Calculated properties

r²SCAN+rVV10 gives the reaction O-SiHCl2* + OH → O-SiCl2* + H2O (hydrogen abstraction by a radical; following O-H* + SiHCl3 → O-SiHCl2* + HCl; the grafted Si is bonded to one O of the surface) on OH-terminated α-cristobalite SiO$_2$(101) with 4.9 OH nm⁻² as single silanols (1.63 nm² supercell) (remark: the saddle covers only a later part of the step) a change in the cell's outward dipole (at the transition state, from the surface before the step) of 0.18 e Å.

r²SCAN+rVV10 predicts that the etch step H2O2(g) → H2O (near the surface, with no covalent bond to it) + O (on the site's neighbour Si and a further Ge), with the surface's Si-Ge parted (the first reaction of H2O2 near the Si-Si back bond of (*Ge)(*GeH)(*Si)SiH) on Si0.5Ge0.5(100)-(2×1), with one H on each dimer atom (near the site: one Si that starts bonded to Si at 2.36, Si at 2.36, Si at 2.39 and Ge at 2.41 Å, 1.22 nm² cell) (remark: one random arrangement of the alloy) has a change in the cell's outward dipole (at the transition state, from the surface before the step) of 0.08 e Å, a Hirshfeld charge of the reacting Si atom (at the transition state) of 0.05 e and a change in the cell's outward dipole (with the products adsorbed, from the surface before the step) of -0.01 e Å.